CsAg7S4 [P4/n, tetragonal] | r2SCAN | nearest-neighbour bond length d(Ag–S): 2.42 Å | nearest-neighbour bond length d(Cs–S): 3.60 Å